crystal  space group  system  theory  remark  ionisation energy [eV]
Mg2Cd2STe3  Cm  (010) surface, 6.7 Å film  HSE06  -  6.05
Ag2PdSnF8  P-1  (110) surface, 11.2 Å film  vdW-DF2  -  7.04
Cd4HgO5 (001)  I4/m, no. 87  slab thickness = 4.7 Å  HSE06  -  5.52
Pb2SnS3  Immm  (100) surface, 4.1 Å film  PBEsol  -  4.83
BeZn2Se2Te (11-20)  P3m1, no. 156  slab thickness = 8.0 Å  HSE12s  -  6.26
AgCd2AlS4 (100)  I-42m, no. 121  slab thickness = 8.6 Å  LDA  -  6.19
K2CdSnS4  I-4  (100) surface, 14.5 Å film  PBEsol  -  5.84
In2GaTeSe2  -  neutral Ga vacancy (next to 1 In and 3 Te) in a sheet, 36-atom cell  HSE06  doubtful  5.73
HfPt2Se3Te3  Cm, no. 8  isolated sheet, layer count 2  HSE06+D3(BJ)  doubtful: this k-mesh is coarse for a metal  4.96
Cd2ZnSeTe2 (100)  I-4m2, no. 119  slab thickness = 11.0 Å  r2SCAN  -  5.50
In2Al2PSb3 (010)  Cm, no. 8  slab thickness = 4.4 Å  BEEF-vdW  -  5.34
CuAsO4 (110)  I41md, no. 109  slab thickness = 9.0 Å  LDA  -  7.89
strontium tellurate (SrTeO4)  P2/c, no. 13  (010) surface plane, slab thickness = 12.1 Å  BEEF-vdW  -  5.88
CuPS  Pnma  (010) surface, 5.3 Å film  r2SCAN  -  5.05
RbLiZnO2  I-4m2  (100) surface, 5.2 Å film  r²SCAN+D3(BJ)  -  3.51
Ba2In2O5  C2/m  (001) surface, 11.9 Å film  SCAN+rVV10  -  4.97
IrIn2O6 (001)  P42/mnm, no. 136  slab thickness = 9.8 Å  r2SCAN  -  4.70
Ba4PbAt4  -  (001)-oriented slab, ~11 Å thick, indexed on the ordered crystal's axes, outermost At replaced by Br  WC  -  3.04
Li3NbO4  I4/mmm  (100) surface, 8.2 Å film  HSE06  -  7.17
cobalt phosphoselenide (CoPSe)  P21/c, no. 14  (100) surface plane, slab thickness = 16.6 Å  LDA  -  5.18
BaSr2CaSb2O  I4mm  (100) surface, 9.9 Å film  r2SCAN  -  2.55
zinc carbodiimide (ZnCN2)  I-42d, no. 122  (110) surface plane, slab thickness = 12.4 Å  HISS  -  7.39
Hf2N2Se (100)  Immm, no. 71  slab thickness = 3.6 Å  PBEsol  -  5.06
PbTi2O5  Pmmn  (100) surface, 5.6 Å film  HSE06  -  6.04